Computed values

B₄MoNb (#191) | PBE | near-Fermi-level density of states (DOS, window half-width ≈ 0.2 eV): 0.395 states/eV per atom
Al₃Ru₂ (#139), substitutional zinc impurity at the aluminum site (next to 6 Al and 8 Ru), substitution level 1/15 | SCAN (remark: doubtful: it includes the strain energy of another functional's geometry) | ΔE_sub: 1.78 eV
Ge₃LaRh (#107), substitutional tin impurity at the germanium site (4-fold site), substitution level 1/15 | r2SCAN | ΔE_sub: 0.33 eV
BiSbTe3 (P2/m), sheet, 1 layer | PBE+D3(BJ) | electron affinity χ: 4.24 eV
copper | LDA (remark: doubtful) | near-Fermi-level density of states (DOS, window half-width ≈ 0.4 eV): 0.293 states/eV per atom
BiCuOTe (#129), neutral oxygen vacancy, 32-atom supercell | TPSS (remark: doubtful: the average over energy may be far from the value at the Fermi level itself, and can even change the other way) | near-Fermi-level density of states (DOS, window half-width ≈ 0.4 eV): 0.158 states/eV per atom
AsGe₅P₅Si, substitutional sulfur impurity at the phosphorus site (site 2 of 5) in a sheet, 6.67% S doping | r2SCAN | computed maximum bandgap in the neighbourhood of the Fermi energy: 1.548 eV | computed gap between the highest occupied and lowest unoccupied levels: 0.000 eV
WN (P63/mmc), (10-10) surface, 4.9 Å film | PET-MAD-S 1.6 (machine-learned potential) | E_surf: 0.81 J/m²
pyrargyrite (Ag3SbS3) (R3c), Sn substituting for Sb, 1 in 6 | HSE06+D3(BJ) (remark: doubtful) | total magnetic moment per cell: 0.999 Bohr magnetons
indium(III) nitride, (10-10) surface plane, 12.3 Å slab | PBE | ionization energy: 5.21 eV
cobalt disilicide, (110) slab, ca. 10 Å thick, outermost cobalt exchanged for tungsten | PBE | vacuum work function: 4.82 eV
Cd₂HgSeTe₂ (#156) | PBEsol | C44: 11.99 GPa | ν_VRH: 0.359 | polycrystalline P-wave velocity: 3.094 km s⁻¹ | aggregate shear-wave velocity VS: 1.449 km s⁻¹ | θD from elastic constants: 152.3 K
alpha-cristobalite SiO2 (P41212), (001) surface, 8.8 Å film | LDA (remark: doubtful: it includes the strain energy of another functional's geometry) | E_surf: 2.19 J/m² [measured: SiO2 (phase not stated): mean surface energy = 0.287 J/m²]
Al₄CoRh₂Ru (#99), (110) surface plane, 8.3 Å slab | PBEsol | vacuum work function: 4.86 eV
As₂CaCo₂ (#139), neutral antisite arsenic on the cobalt sublattice, 25-atom supercell | LDA | near-Fermi-level density of states (DOS, window half-width ≈ 0.4 eV): 0.713 states/eV per atom | DOS spin polarization near EF: -3.40 % | total magnetic moment per cell: 3.639 Bohr magnetons | maximum local spin moment: 0.531 Bohr magnetons
Al₂SSe (#164), isolated sheet, 2-layer-thick film | PBEsol+D3 | cleaving energy: 0.27 J/m²